| Compound | Functional | Remark | ΔE of reaction with adsorbates at infinite separation [eV] |
|---|---|---|---|
| the reaction SiClF2* → SiClF* + F* on Si-terminated C54-TiSi2(111) | rev-vdW-DF2 | not checked against measurements | 0.40 |